DFT results

When SrPt₂Hg₃ [P6/mmm] (lattice parameters set to SrPt₂Zn₃ values) is calculated with PBEsol, the mean NN distance is 2.689 Å and the mean bond length between the Hg site and its 8 nearest neighbours is 2.674 Å.